When the (001) surface of perovskite GdVO3 (film 5.3 angstroms in thickness) is calculated with PBEsol+DMFT (remark: not the ground state; 4f levels left out), the computed band gap is 0.55 eV.

When TaNb3As4Se4 [C2, No. 5] is calculated with HSE06, the electronic DOS in a window of about ±0.4 eV centered on the Fermi energy is 0.365 states/eV per atom.

We ran HSE12s on the (11-20) surface of Co-Zn compound Co3Zn [P-6m2, No. 187] (film 7.5 angstroms in thickness) and found that its computed band gap is 0.00 eV.

When a 2D slab of Sn4PtS8Se2 [Cm, No. 8] (thickness 1 layer) is calculated with HSE06+D3(BJ), the valence band maximum below the vacuum level is 6.72 eV.